DFT results

amorphous In-Ga-Zn-O (In:Ga:Zn = 4:1:1), In atom (bonded to 5 O at 2.08 to 2.17 Å), defect-free, quenched sample 5
functional: r²SCAN with semicore states
remark: such values missed their lab check, which had only other elements; a learned potential made the glass
C_Q(¹¹⁵In): 423 MHz

amorphous In-Ga-Zn-O (In:Ga:Zn = 10:1:1), In atom (with a share of the trapped electrons; neighbours O at 2.16, 2.18 and 2.19 Å; nearest metal In at 3.20 Å; 1.82 Å from the defect) at an O vacancy (charge 0; the missing O was bonded to 4 In; nearest metals In at 1.8 Å, In at 2.0 Å, In at 2.4 Å, In at 2.7 Å and In at 3.9 Å)
functional: HSE06 on r²SCAN geometries
remark: such values missed their lab check, which had only other elements; a learned potential made the glass
C_Q(¹¹⁵In): -328 MHz
ηQ: 0.49

amorphous oxide of In and Ga in the atomic ratio 2:1, In atom (bonded to 6 O; to 5 O without the defect; 3.45 Å from the defect) at interstitial H (charge -1; as a hydroxyl; nearest metals Ga at 2.4 Å, In at 2.5 Å, In at 2.7 Å, In at 2.9 Å and In at 3.0 Å)
functional: LAK on r²SCAN geometries
remark: such values missed their lab check, which had only other elements; a learned potential made the glass; the structure isn't a minimum in HSE06; it may ionize in a larger cell; metals trap two of the electrons, and in HSE06 such forms are almost never as stable as charge +1
C_Q(¹¹⁵In): -405 MHz

amorphous oxide of In and Zn in the atomic ratio 5:1, In atom (bonded to 5 O; 3.89 Å from the defect) at an O vacancy (charge 0; the missing O was bonded to 3 In and 1 Zn; nearest metals In at 2.1 Å, Zn at 2.1 Å, In at 2.1 Å, In at 2.4 Å and In at 3.8 Å)
functional: DFT (r2SCAN)
remark: such values missed their lab check, which had only other elements; a learned potential made the glass; it may ionize in a larger cell
C_Q(¹¹⁵In): 149 MHz
ηQ: 0.26

amorphous In-Ga-Zn-O (In:Ga:Zn = 2:3:1), In atom (neighbours O at 2.01, 2.05, 2.05 and 2.14 Å; nearest metal Ga at 3.25 Å; 2.36 Å from the defect) at an O vacancy (charge +2; the missing O was bonded to 3 In; nearest metals In at 2.2 Å, In at 2.4 Å, In at 2.7 Å, Ga at 2.8 Å and Zn at 3.3 Å)
functional: LAK on r²SCAN geometries
remark: such values missed their lab check, which had only other elements; a learned potential made the glass
C_Q(¹¹⁵In): 294 MHz
ηQ: 0.42

amorphous oxide of In and Zn in the atomic ratio 1:2, In atom (bonded to 5 O; 2.42 Å from the defect) at an O vacancy with one H 3.9 Å away (charge -1; as H on metal; the missing O was bonded to 1 In and 3 Zn; the metals nearest to the vacant site are In at 1.7 Å, Zn at 1.8 Å, In at 2.4 Å, In at 2.5 Å and Zn at 3.2 Å)
functional: HSE06 on r²SCAN geometries
remark: such values missed their lab check, which had only other elements; a learned potential made the glass; it may ionize in a larger cell; metals trap two of the electrons, and in HSE06 such forms are almost never as stable as charge +1; includes a lasting rearrangement of the glass; the sign means little, as η is near 1
C_Q(¹¹⁵In): -143 MHz

amorphous oxide of In and Zn in the atomic ratio 2:1, In atom (bonded to 6 O; 2.94 Å from the defect) at two interstitial H from a split H2 (charge 0; as one H on metal and a hydroxyl; the metals nearest to either H are Zn at 1.7 Å, In at 2.1 Å, In at 2.6 Å, In at 2.8 Å and In at 2.9 Å)
functional: HSE06 on r²SCAN geometries
remark: such values missed their lab check, which had only other elements; a learned potential made the glass
C_Q(¹¹⁵In): -333 MHz

amorphous oxide of In and Ga in the atomic ratio 1:2, In atom (neighbours O at 2.03, 2.11, 2.13, 2.18 and 2.19 Å; nearest metal Ga at 3.18 Å; 2.44 Å from the defect) at an O vacancy (charge +2; the missing O was bonded to 2 In and 2 Ga; nearest metals Ga at 2.3 Å, In at 2.4 Å, Ga at 2.4 Å, In at 2.4 Å and Ga at 3.3 Å)
functional: DFT (r2SCAN)
remark: such values missed their lab check, which had only other elements; a learned potential made the glass
C_Q(¹¹⁵In): 288 MHz
ηQ: 0.79

amorphous oxide of In and Ga in the atomic ratio 1:1, In atom (bonded to 6 O; 2.52 Å from the defect) at an O vacancy holding two H (charge +2; as one H on metal and a hydroxyl; the missing O was bonded to 2 In and 2 Ga; nearest metals Ga at 2.0 Å, In at 2.3 Å, Ga at 2.3 Å, In at 3.0 Å and In at 3.3 Å)
functional: DFT (r2SCAN)
remark: such values missed their lab check, which had only other elements; a learned potential made the glass
C_Q(¹¹⁵In): 108 MHz
ηQ: 0.72

amorphous In-Ga-Zn-O (In:Ga:Zn = 1:1:2), In atom (bonded to 5 O at 2.07 to 2.33 Å), defect-free, quenched sample 7
functional: r²SCAN with semicore states
remark: such values missed their lab check, which had only other elements; a learned potential made the glass
C_Q(¹¹⁵In): 154 MHz

amorphous In-Ga-Zn-O (In:Ga:Zn = 1:4:1), In atom (bonded to 6 O at 2.14 to 2.44 Å), defect-free, quenched sample 3
functional: r²SCAN with semicore states
remark: such values missed their lab check, which had only other elements; a learned potential made the glass
C_Q(¹¹⁵In): 171 MHz

amorphous In-Ga-Zn-O (In:Ga:Zn = 3:2:1), In atom (bonded to 5 O at 2.06 to 2.20 Å) (the higher in coupling of 2 such), defect-free, quenched sample 8
functional: LAK on r²SCAN geometries
remark: such values missed their lab check, which had only other elements; a learned potential made the glass
C_Q(¹¹⁵In): 279 MHz